At the PBEsol level, Al<sub>3</sub>Co<sub>2</sub>Fe<sub>7</sub> (space group #71) (Immm-type order, 67% pairs of dissimilar atoms) shows a N(E) within ~0.4 eV of E<sub>F</sub> of 0.981 states/eV per atom, a spin polarization around the Fermi energy of -51.00 % and a maximum site-projected spin moment of 2.422 Bohr magnetons.